DFT results

elementary step Si3H8* → SiH3SiH2* + SiH3* on the Si-terminated tetragonal WSi2(112) slab bearing 12.9 O per nm², supercell area of 1.24 nm² by RPBE//rev-vdW-DF2 (remark: the surface itself rearranges; the layer rearranges into a higher form than its reference, and a lower one may exist; may include a further rebuilding of the surface; a lower path may have been missed; no saddle, and the path may rise further) -> energy of the proposed path's top above the separately adsorbed products 2.38 eV, energy of the proposed path's top relative to the gas-phase reactant 3.15 eV